Formula, Space group, Case, Method, Remark, Result
Li2BeGeSe4, "I-4, No. 82", -, r²SCAN+rVV10, -, E_f -0.9 eV atom⁻¹
Ni4O3, "Pm-3m, No. 221", -, r2SCAN, -, maximum magnetic moment on an individual atom 1.55 μB; saturation magnetic polarisation Js 0.00 T; magnitude of the spin polarisation P at the Fermi energy 0.00 %; magnetic energy difference ΔE = E_other − EFM (lowest-energy other order) -159 meV per magnetic atom
Sr2Ni2GeP, P21, "(10-1) surface, no spin", r2SCAN, -, work function 2.3 eV
Bi2S3, "P63mc, No. 186", -, rev-vdW-DF2, -, net magnetic moment μ 0.0 μ_B/atom
Ba15GdSc16O40, Pm, -, r2SCAN, -, volume 16 Å^3/atom
Pb16PdZr4Ti11O48, "I4mm, No. 107", -, r²SCANh, -, theoretical density 8.02 g/cm3
TiNb3Se6, P6322, -, r²SCAN+rVV10, -, theoretical density 6.51 g/cm3; decomposition energy (negative if stable) -20 meV/atom; cohesive energy 5.32 eV atom⁻¹; N(EF) 0.06 per eV per atom
MgPtO2(OH)2, C2/c, -, r2SCAN, -, net magnetic moment μ 0.0 μ_B/atom
As4P7, C2/c, -, vdW-DF3-opt2, -, volume 23 Å^3/atom
AcRu2Ge2, P4/nmm, -, r2SCAN, -, net magnetic moment μ 0.0 μ_B/atom
Sc4BiSb3, "Pm-3m, No. 221", -, r2SCAN, -, G-modulus 40 GPa; elastic modulus (E) 100 GPa
Ca6Cu5AuBiP5, "P-62m, No. 189", -, r²SCANh, -, computed bandgap energy 0.4 eV
CrNb4V2SiO20, P-4, (001) surface, "HSE06, as a correction to r²SCAN", -, HSE06 ionization potential 9.84 eV; electron affinity (EA) from the HSE06 hybrid functional 6.66 eV
Ra2Hf6N9, "P-31m, No. 162", -, r2SCAN, -, volume 15 Å^3/atom
LiNdCo26Ni14InAl3B12, "R3m, No. 160", -, RPBE, on (0001), PZC (RPBE) -1.04 V; electrochemical double layer capacitance per unit area at the RPBE level 15.0 μF/cm²
(011) OsBeSi surface, "Pnma, No. 62", -, r2SCAN, -, work function 4.7 eV
Co2TaTe2, "P21/m, No. 11", -, r2SCAN, the magnetic order is undecided, maximum magnetic moment on an individual atom 1.48 μB; saturation magnetic polarisation Js 0.05 T; magnitude of the spin polarisation P at the Fermi energy 10 %; magnetic energy difference ΔE = E_other − EFM (lowest-energy other order) -12 meV per magnetic atom
TlAgMgHgS4, I-4, neutral Ag vacancy, r2SCAN, -, total magnetic moment change ΔM upon vacancy formation 0.00 μB
MnFeSnSb2(PO4)6, "P1, No. 1", -, r²SCAN+U, -, volume 13 Å^3/atom
Ba5PtTi24O54, Pmm2, -, r2SCAN, -, net magnetic moment μ 0.0 μ_B/atom
Nd3As3Se2, "C2/m, No. 12", -, r²SCAN+rVV10, -, volume 26 Å^3/atom
CoAl3O6, "Pc, No. 7", -, r2SCAN, -, net magnetic moment μ 0.0 μ_B/atom
Ca8HgGe15O40, "Cm, No. 8", -, HSEsol, -, E_f -2.1 eV atom⁻¹
Pt5SnBi, I4/mmm, (001) surface, r2SCAN, -, ΔE_O* (r2SCAN) 1.74 eV; r2SCAN-calculated adsorption energy E_ads for OH 0.57 eV; ΔE(O*) − ΔE(OH*) computed with r2SCAN 1.17 eV